Crystal, System, Method, Remark, ²⁹Si isotropic hyperfine coupling constant [MHz], b(²⁹Si) (A∥ = a + 2b) [MHz]
Si, "N at an interstitial site paired with substitutional Sn, charge 0, spin 1/2, about Cs symmetry, nucleus: Si with 1 N at 1.73 Å and 3 Si at 2.29 to 2.65 Å, with the most spin", r2SCAN on HSE06 geometries, sensitive to the k-mesh; the isotropic part lacks core polarization, -203, -41.3